At the r2SCAN+D3(BJ) level, Mo$_{3}$WSe$_{4}$S$_{4}$ (Cm) shows a mixing enthalpy with respect to Imm2 Mo$_{3}$WS$_{8}$ and Imm2 Mo$_{3}$WSe$_{8}$ of 0.212 meV atom⁻¹.